When a substitutional lead impurity at the indium site (site 1 of 3) in monoclinic GaIn2Ag3Se6 (C2) (1 out of 4) is calculated with r2SCAN (remark: doubtful), the net spin moment of the cell is 0.389 μB and the largest spin moment on one atom is 0.058 μB.
We ran r2SCAN on the (10-10) surface of trigonal molybdenum hemicarbide (P-31m) (film thickness 13.5 Å) and found that its mean distance to the nearest neighbour is 2.076 Å, its distance between the film's outermost nuclei is 12.07 Å and its shortest distance between two atoms is 1.995 Å.
When a substitutional palladium impurity at the ruthenium site in hexagonal Ru2B3 (P63/mmc) (25% Pd doping) is calculated with N12, the density of states within about 0.4 eV of the Fermi level is 0.305 states/eV per atom.
We ran r2SCAN on the (001) surface of cubic ruthenium diselenide (Pa-3) (film thickness 6.0 Å) and found that its electron affinity is 4.26 eV.
We ran HSE06 on a (100) slab of Al3ZnBa (thickness of about 13 Å, with substitution of the outermost Zn by Mg) and found that its work function is 3.57 eV.
We ran TM on a substitutional scandium impurity at the palladium site (site 1 of 2) in D022 Pd3Ta (1 out of 27) (remark: doubtful: it includes the strain energy of another functional's geometry) and found that its substitution energy is 0.86 eV.
We ran LDA on a neutral copper vacancy (site 2 of 3) in monoclinic Al5Cu7Zr (Cm) (supercell of 26 atoms) and found that its density of states within about 0.4 eV of the Fermi level is 0.340 states/eV per atom.
We ran PBEsol on triclinic La8SiGeP4Se2 (P-1) and found that its density of states within about 0.4 eV of the Fermi level is 0.358 states/eV per atom and its energy of mixing from La4GeP2Se and La4SiP2Se in the P-1 structure is -0.767 meV/atom.
We ran r2SCAN on the (11-20) surface of rhombohedral ScYCS (R3m) (film thickness 8.9 Å) and found that its electron affinity is 3.09 eV.
We ran r2SCAN+rVV10 on hexagonal Ni3Fe2Ca (P6/mmm) and found that its density of states within about 0.4 eV of the Fermi level is 0.510 states/eV per atom, its spin polarisation near the Fermi level is -48.89 % and its largest spin moment on one atom is 3.013 μB.
We ran LDA on a (110) film of MoPtPd (about 11 Å thick (on the ordered crystal's own axes), with Au for the outermost Pd) and found that its density of states within about 0.2 eV of the Fermi level is 0.720 states/eV per atom.
When orthorhombic Co5Ti (Cmmm) is calculated with WC, the net moment is 0.92 μB per atom.
When Zr7C2N5 (P-1) is calculated with r2SCAN, the lattice constant a is 3.267 Å, the lattice constant b is 5.665 Å and the lattice constant c is 9.810 Å.
We ran PET-OMAD-S (machine-learned potential) on Ba3Mg6Cu2AgIn3 (Fmm2) (remark: doubtful: it relaxed to a cell whose proportions differ from the given one's by over 8%) and found that its energy of formation is -0.18 eV per atom.
We ran HSE06 on a neutral Os vacancy in BaOs4Sb12 (Im-3) (34-atom cell, from the pure elements) (remark: doubtful: it includes the strain energy of another functional's geometry) and found that its defect formation energy is 1.23 eV.
We ran LDA on tetragonal CuFe2Ti2Zr (I4mm) and found that its energy of formation is -0.30 eV per atom.